First-principles data

Q: What does HSE06 give for the $\mathrm{Sb_{Si}}$–$\mathrm{N_{i}}$ complex in Si (charge +1, spin 1/2, about Cs symmetry, nucleus: Si with 4 Si at 2.33 to 2.36 Å, 3.72 Å from the atom with the most spin, mean of 2 alike) (remark: sensitive to the k-mesh; the isotropic part lacks core polarization)?
A: The principal ²⁹Si hyperfine value (smallest in size) is -20.1 MHz, the principal ²⁹Si hyperfine value (middle in size) is -20.9 MHz and the principal ²⁹Si hyperfine value (largest in size) is -31.5 MHz.